Computed values

formula  space group  case  experimental value  theory  remark  result
chalcopyrite silver aluminum selenide  -  phosphorus replacing aluminum, 1 out of 8  -  hybrid DFT (HSE06)  doubtful: it includes the strain energy of another functional's geometry  ΔE_sub 4.16 eV
CuBiS2  Fdd2  (100) surface, 9.5 Å film  bulk CuBiS2 (Pnma): band gap 1.65 eV  HISS  -  computed minimum direct energy gap 1.779 eV
TiTa4W5  #123  -  -  vdW-DF-cx  doubtful: it includes the strain energy of another functional's geometry  formation energy per atom -0.07 eV atom⁻¹
(11-20) SrMgZn surface  #187  t_film = 12.0 Å  -  DFT (LDA)  -  computed energy gap 0.00 eV